Within HSE06 on r2SCAN geometries, heavily selenium-doped SiGe (F-43m, 1.5×10²¹ dopant atoms/cm³ on 6.25% of the silicon sites) (neutral dopants periodically arranged in the ordered alloy, cell fixed to the undoped r2SCAN one, site point group -43m, spin-orbit interaction omitted) (remark: not checked against measurements; its carriers are neither clearly free nor bound) is found to have a calculated mean energy of the in-gap dopant band (VBM = 0) of 0.91 eV, a calculated bottom of the impurity band in the band gap, measured from the valence band maximum of 0.47 eV, a calculated upper edge of the dopant-induced band in the gap with respect to the valence-band maximum of 1.22 eV, an electron filling of the in-gap dopant band of 100 %, a proportion of the impurity-induced gap states residing on selenium of 11 % and a projection of the in-gap impurity band onto the atoms adjacent to Se of 39 %.